Calculations on tetragonal (P42/nmc) Hf0.5Zr0.5O2 with Ga on 6.25% of the cation sites and P on 6.25% of the cation sites (stress-free, one quasi-random Hf14Zr14Ga2P2O64 cell) with DFT (LDA) (remark: the same calculation in r2SCAN+rVV10 missed its lab check; the tetragonal cell is distorted, and is tetragonal only on average) yield a relative energy with respect to the ferroelectric Pca2_1 phase of -92.6 meV per formula unit.